First-principles data

Calculations on palladium incorporated on the tungsten sublattice in WRh$_3$ in #194 (1 in 6) with DFT (LDA) yield a density of states within about 0.4 eV of the Fermi level of 0.913 states/eV per atom.